Simulation summary

[PBE0-D3(BJ)] gas-phase reaction Co(hfac)3 → Co(hfac)2 + hfac, hfac: hexafluoroacetylacetonato: Co-L bond length in the reactant (L = leaving ligand, bound through O) = 1.871 angstrom, overall Wiberg-Mayer bond order between the leaving ligand and the rest of the complex = 0.80, Bader charge of the leaving ligand in the reactant = -0.53 e, vertical electronic dissociation energy (unrelaxed fragments) = 313 kJ mol⁻¹
[HSE06+rVV10 on r²SCAN+rVV10 geometries] one Zr atom on substrate-free graphene with a V6 hole (one C6 ring removed) and one H attached to each of its 6 rim atoms (remark: not checked against measurements): through-plane migration barrier across the sheet from the landing site = 0.96 eV
[rev-vdW-DF2] bilayer WS2 (0° twist, sliding from AbA BcB to AbA CaC), -2% equibiaxial strain, bottom-up stacking notation, uppercase anions (remark: the same calculation in r2SCAN+rVV10 missed its lab check; sensitive to the choice of valence shells): domain wall (DW) width (shear type, Frenkel-Kontorova estimate) = 4.55 nm
[DFT-PBEsol] amorphous SiO2 with 4.1 OH per nm², band of the antisymmetric C-H stretch of CH3 bonded to N (the lower in wavenumber of 2 such; 3 modes per cell) at the reacting site before the step O-H* + O-Hf(NEtMe)3* → (O)2Hf(NEtMe)2* + HNEtMe (earlier: Hf(NEtMe)4 binds at O-H and loses NEtMe as HNEtMe), 1.5 nm² cell (remark: not checked against measurements; one small patch, and a learned potential made the glass; rough, from few k-points): IIR per cell (in-plane, x + y) = 140 km/mol